Calculated properties

LaPdPtSi [P4/nmm, no. 129]; r2SCAN; σ_abs/V for a small spherical nanoparticle in water at λ = 400–700 nm: 17 μm²/μm³; σ_abs/V for a small spherical nanoparticle in water at λ = 700–1350 nm: 9.3 μm²/μm³
Y2Pd3CuGa4 [P-4m2, no. 115]; r2SCAN; σ_abs/V for a small spherical nanoparticle in water at λ = 400–700 nm: 31 μm²/μm³; σ_abs/V for a small spherical nanoparticle in water at λ = 700–1350 nm: 4.1 μm²/μm³
ZrIrSi2 [Cmcm, no. 63]; r2SCAN; σ_abs/V for a small spherical nanoparticle in water at λ = 400–700 nm: 16 μm²/μm³; σ_abs/V for a small spherical nanoparticle in water at λ = 700–1350 nm: 5.4 μm²/μm³
Nb4W3Mo [Pmmm, no. 47]; r2SCAN; σ_abs/V for a small spherical nanoparticle in water at λ = 400–700 nm: 12 μm²/μm³; σ_abs/V for a small spherical nanoparticle in water at λ = 700–1350 nm: 3.9 μm²/μm³
RhGe2 [I4/mcm, no. 140]; r2SCAN; σ_abs/V for a small spherical nanoparticle in water at λ = 400–700 nm: 13 μm²/μm³; σ_abs/V for a small spherical nanoparticle in water at λ = 700–1350 nm: 5.4 μm²/μm³
Sc3Pd4Cd [R-3m, no. 166]; r2SCAN; σ_abs/V for a small spherical nanoparticle in water at λ = 400–700 nm: 28 μm²/μm³; σ_abs/V for a small spherical nanoparticle in water at λ = 700–1350 nm: 5.9 μm²/μm³
La4BBr5 [C2/m, no. 12]; r²SCAN+rVV10; σ_abs/V for a small spherical nanoparticle in water at λ = 400–700 nm: 13 μm²/μm³; σ_abs/V for a small spherical nanoparticle in water at λ = 700–1350 nm: 11 μm²/μm³
Y2CoAl3 [R-3m, no. 166]; r2SCAN; σ_abs/V for a small spherical nanoparticle in water at λ = 400–700 nm: 17 μm²/μm³; σ_abs/V for a small spherical nanoparticle in water at λ = 700–1350 nm: 5.3 μm²/μm³
ScZn2Ge2 [Cmcm, no. 63]; r2SCAN; σ_abs/V for a small spherical nanoparticle in water at λ = 400–700 nm: 10 μm²/μm³; σ_abs/V for a small spherical nanoparticle in water at λ = 700–1350 nm: 4.2 μm²/μm³
Pd5GaSi [P4/mmm, no. 123]; r2SCAN; σ_abs/V for a small spherical nanoparticle in water at λ = 400–700 nm: 16 μm²/μm³; σ_abs/V for a small spherical nanoparticle in water at λ = 700–1350 nm: 4.7 μm²/μm³
CaLa2Cu2Zn2Si4 [Immm, no. 71]; r2SCAN; σ_abs/V for a small spherical nanoparticle in water at λ = 400–700 nm: 13 μm²/μm³; σ_abs/V for a small spherical nanoparticle in water at λ = 700–1350 nm: 5.4 μm²/μm³
La3Rh4Ge4 [I-43m]; r2SCAN; σ_abs/V for a small spherical nanoparticle in water at λ = 400–700 nm: 14 μm²/μm³; σ_abs/V for a small spherical nanoparticle in water at λ = 700–1350 nm: 4.4 μm²/μm³